Computed values

formula	case	functional	remark	result
gas-phase reaction Ge(hmds)2 + NH3 → Ge(NH2)(hmds) + SiMe3(NHSiMe3)	hmds: bis(trimethylsilyl)amido	PBE0-D3(BJ)	-	imaginary frequency of the transition state (absolute value) 1302 1/cm; N-H distance of the breaking bond at the TS 1.265 Å; Ge-N distance of the breaking bond at the TS 2.291 Å; d_TS(N-H), forming bond 1.323 Å; d_TS(Ge-N), forming bond 2.045 Å
CH3CH2CH2(ads) → CH3CHCH2(ads) + H(ads) on IrAl(110) with mixed Al/Ir termination	-	harmonic transition-state theory on rev-vdW-DF2	this method missed its lab check on barriers	log₁₀ of the forward rate constant k_f (s⁻¹) at 200 °C 7.7; log₁₀ of the forward rate constant k_f (s⁻¹) at 300 °C 8.6; log₁₀ of the forward rate constant k_f (s⁻¹) at 400 °C 9.2; log10 of the reverse reaction rate per site in s⁻¹ at unit coverages and 300 °C 2.3